Computed values

low-density a-InGaZnO₄ (ρ = 5.53 g/cm³), O atom (bonded to 2 In and 1 Ga; 3.18 Å from the defect) at interstitial H (charge +1; as a hydroxyl; nearest metals Ga at 2.4 Å, Ga at 2.5 Å, In at 2.7 Å, Ga at 2.8 Å and In at 3.5 Å); r²SCAN (remark: such values missed their lab check; a learned potential made the glass); quadrupole coupling C_Q of ¹⁷O 4.36 MHz; field-gradient asymmetry η 0.52